DFT results

Crystal  Symmetry  System  Functional  Remark  Result
In2SnPb  I-4m2, #119  +2% strain applied along the [010] axis  r2SCAN+rVV10  doubtful  avg. Fermi velocity v_F 10.15 10⁵ m/s; strain energy E_s 0.814 meV atom⁻¹
KAlSi  P-6m2  -  DFT-PBEsol  -  Voigt–Reuss–Hill shear modulus 23.27 GPa; Young's modulus (Voigt–Reuss–Hill average) 56.95 GPa; c11 112.8 GPa; c12 35.83 GPa; c13 4.05 GPa
BaSrPtBr  P2_1/m, #11  in the BaSrPtI lattice  DFT-r2SCAN  -  mean NN distance 3.211 Å; mean bond length between the Br site and its 6 nearest neighbours 3.583 Å
Mg2YAs2  P-3m1, #164  -  DFT (LDA)  -  mean density of states in a window of roughly ±0.2 eV centred on E_F 0.327 states/eV per atom
ordered Al0.5Ga0.5N  P3m1, #156  SL with (m, n) = (2, 2)  PET-OMat-S+D3(BJ) (machine-learned potential)  -  directionally averaged lattice thermal conductivity κ_L at 300 K 138.4 W m-1 K-1; lattice thermal conductivity κ_⊥ (normal to c) at 300 K 166.7 W m-1 K-1; κ_L,c(300 K) 81.84 W m-1 K-1; Tr(κ_L)/3 at 300 K with zero isotopic mass variance 149.0 W m-1 K-1
SnPb5SiC  I-4, #82  -  DFT-HSE06  -  atomic volume 31 A^3/atom
CdIn2TeSSe2  P1  -  DFT-HSE06  doubtful: it includes the strain energy of another functional's geometry  ΔE_mix vs. C2 CdIn2S2Se2 and C2 CdIn2Te2Se2 3.524 meV atom⁻¹
KNaAl2Si2  P4mm  -  HSEsol  -  calculated band-gap energy 0.0 eV